First-principles data

r2SCAN+rVV10 gives the reaction In (adatom) + Ga (top layer) → In (top layer) + Ga (adatom) (incorporation of an adatom) on bare GaN(11-20) (1.14 nm² cell) (remark: includes a rearrangement of the surface) an average In adatom–substrate bond length of 2.87 Å and a mean In-host bond distance (In in the surface layer) of 2.31 Å.